Simulation summary

## orthorhombic barium chloride(001), 4.7 Å film
r²SCAN results
electron affinity (EA): 1.76 eV

## chalcopyrite silver gallium sulfide(110), 8.2 Å film
PBEsol results
electron affinity (EA): 4.26 eV

## CdI2-type platinum dioxide, 2D sheet, 2 layers
HSE06@PBE results
electron affinity (EA): 5.00 eV

## InGaSSe (R3m), 2D sheet, 1 layer
optB86b-vdW results
electron affinity (EA): 4.67 eV

## BeZn2S2Se(010) (Imm2), 16.7 Å film
PBE0@PBE results
electron affinity (EA): 2.48 eV

## antimony tribromide (SbBr3) (C2/m), 2D sheet, 4 layers
HSE06 results
electron affinity (EA): 4.13 eV

## Sn2Si3C4Ge(11-20) (P3m1), 3.4 Å film
PBE results
electron affinity (EA): 3.80 eV

## tin monosulfide (SnS) (Pnma), (010) surface, 10.0 Å film
PBEsol results
electron affinity (EA): 4.22 eV
measured: SnS (Pnma): electron affinity 3.65 eV (single crystal, 300 K, XPS and IPES)